First-principles data

| Compound | Case | Theory | Remark | Result |
|---|---|---|---|---|
| Ge(100)-(2×1), with one OH and one H on each dimer, and every OH on the same side of the row | band of the O-H stretch of OH bonded to Ge (one mode per cell) at the reacting site after the step O-H* + Hf(NEtMe)4 → O-Hf(NEtMe)3* + HNEtMe, 1.3 nm² cell | rev-vdW-DF2 | not checked against measurements; the product may have lower forms | absolute IR intensity A per cell (E-field perpendicular to the surface) 4.1 km/mol |
| hydrogen-terminated silicon (100)-(2×1) with one hydrogen atom at each end of every dimer | band of the antisymmetric C-H stretch of CH2 bonded to C and Si (mixed with the antisymmetric C-H stretch of CH2 bonded to two C; one mode per cell) at the reacting site after the step Si-H* + Si(nPr)Cl3 → Si-Si(nPr)Cl2* + HCl, 1.2 nm² surface cell | rev-vdW-DF2 | not checked against measurements; the product may have lower forms | absolute IR intensity A per cell (E-field perpendicular to the surface) 1.4 km/mol |
| alpha-cristobalite SiO2 (101) surface carrying 4.9 × 10¹⁴ single silanols/cm² | band of the Si-O stretch of O bonded to Hf and Si (mixed with the Hf-O stretch of O bonded to Hf and Si; one mode per cell) at the reacting site after the step O-HfCl3* + H2S → O-HfCl2(SH)* + HCl (earlier: HfCl4 binds at O-H and loses Cl as HCl), 1.6 nm² surface cell | r2SCAN+rVV10 | not checked against measurements; the product may have lower forms | absolute IR intensity A per cell (E-field perpendicular to the surface) 300 km/mol |
| clean Ru(0001) surface | band of the in-plane vibration of H bonded to three Ru (2 modes per cell) at the reacting site after the step RuCp2 → C10H9Ru* + H* (RuCp2 dissociates at a C-H bond of a ring), 1.0 nm² surface cell | rev-vdW-DF2 | not checked against measurements; the product may have lower forms | absolute IR intensity A per cell (E-field perpendicular to the surface) 0.3 km/mol |
| a-InGaZnO4 surface at a coverage of 6.9 OH/nm² | band of the O-H stretch of hydrogen-bonded OH bonded to two Zn (one mode per cell) at the reacting site before the step O-H* + O-AlMe2* → (O)2AlMe* + CH4 (earlier: AlMe3 monomer binds at O-H and loses Me as CH4), 1.2 nm² surface cell | DFT-PBEsol | not checked against measurements; one small patch, and a learned potential made the glass; rough, from few k-points | infrared intensity per cell, sum of the two in-plane polarizations 480 km/mol |
| β-Si3N4(0001) with 6.0 NH2 and 6.0 NH per nm² | band of the symmetric Si-N stretch of N bonded to Hf and two Si (mixed with the Si-N stretch of NH bonded to Hf and Si; one mode per cell) at the reacting site after the step N-H* + N-Hf(NH2)3* → (N)2Hf(NH2)2* + NH3 (earlier: HfCl4 binds at N-H and loses Cl as HCl, then NH3 replaces the grafted group's Cl with NH2, releasing HCl (three times)), 1.5 nm² cell | DFT-PBEsol | not checked against measurements; the product may have lower forms; rough, from few k-points | infrared intensity per cell, sum of the two in-plane polarizations 230 km/mol |
| monoclinic HfO2(001) after amination, bearing bridging NH2 at 3.8 nm⁻² and bridging OH at 3.8 nm⁻² | band of the twist of NH2 bonded to two Hf (mixed with the wag of NH2 bonded to two Hf; 2 modes per cell) at the reacting site before the step N-H* + MoO2Cl2 → N-MoO2Cl* + HCl, 1.1 nm² surface cell | DFT-PBEsol | not checked against measurements | absolute IR intensity A per cell (E-field perpendicular to the surface) 2.2 km/mol |
| Ir(111) with 0.25 ML of O in fcc hollows, (2×2) | band of the C-H stretch of CH bonded to two C and Ru (5 modes per cell) at the reacting site after the step RuCp2 → Ru(C5H5)* + C5H5*, 1.0 nm² surface cell | r2SCAN+rVV10 | not checked against measurements; the product may have lower forms | absolute IR intensity A per cell (E-field perpendicular to the surface) 1.8 km/mol |
| clean Mo(110) surface | band of the twist of NH2 bonded to two Mo (mixed with the rock of NH2 bonded to two Mo; wag of NH2 bonded to two Mo; the lower in wavenumber of 2 such; one mode per cell) at the reacting site after the step N2H4 → NH2* + NH2* (N2H4 dissociates at its N-N bond), 1.1 nm² surface cell | DFT-PBEsol | not checked against measurements; the product may have lower forms | absolute IR intensity A per cell (E-field perpendicular to the surface) 0.0 km/mol |
| bare AlN(10-10) surface | band of the antisymmetric Al-N stretch of N bonded to three Al and Hf (the 2nd highest in wavenumber of 3 such; one mode per cell) at the reacting site after the step Hf(NMe2)4 → Hf(NMe2)3* + NMe2*, 0.9 nm² surface cell | DFT-PBEsol | not checked against measurements; the product may have lower forms | absolute IR intensity A per cell (E-field perpendicular to the surface) 25 km/mol |
| hydroxylated (0001) surface of α-Al2O3 at a bridging OH coverage of 15.3 nm⁻² | band of the O-H stretch of hydrogen-bonded OH bonded to two Al (the lower in wavenumber of 2 such; one mode per cell) at the reacting site after the step O-H* + Si(nPr)Cl3 → O-Si(nPr)Cl2* + HCl, 1.4 nm² surface cell | DFT-PBEsol | not checked against measurements; the product may have lower forms; rough, from few k-points | infrared intensity per cell, sum of the two in-plane polarizations 500 km/mol |
| clean Rh(111) surface | band of the umbrella of CH3 bonded to Al (one mode per cell) at the reacting site before the step Cl* + AlMe2* → AlMe2Cl (earlier: AlMe2Cl monomer dissociates at its bond to Cl), 1.0 nm² surface cell | r2SCAN+rVV10 | not checked against measurements | absolute IR intensity A per cell (E-field perpendicular to the surface) 5.4 km/mol |
| hydroxylated monoclinic ZrO2(001) (bridging OH density 7.5 nm⁻²) | band of the symmetric Mo-O stretch of O bonded to Mo and two Zr (mixed with the skeletal bend at Zr bonded to seven O; skeletal bend at Zr bonded to six O; one mode per cell) at the reacting site after the step O-H* + MoO2Cl2 → O-MoO2Cl* + HCl, 1.1 nm² surface cell | DFT-PBEsol | not checked against measurements; the product may have lower forms; less sure, as it couples to atoms that were held | absolute IR intensity A per cell (E-field perpendicular to the surface) 77 km/mol |